Compound  Symmetry  Case  Method  Remark  Result
MgZn2O3  Cmc21  -3% biaxial strain in the (001) plane  PBEsol  doubtful: the differences between the cells may be largely numerical noise or rounding  hole mass (harmonic mean over directions) 0.763 m_e
rhombohedral Al1 In1 O4 Zn1  R3m  -  PBEsol  doubtful; without LO-TO splitting  highest zone-center phonon frequency 708 cm-1
trigonal C3 Ge1 Si3 Sn1  P3m1  -  PET-OMAD-S (machine-learned potential)  -  volume 13.9 Å³/atom
TaWS3Se  -  sheet, -1% uniaxial strain in its plane, at right angles to a shortest lattice vector  PBE  doubtful  work function 5.62 eV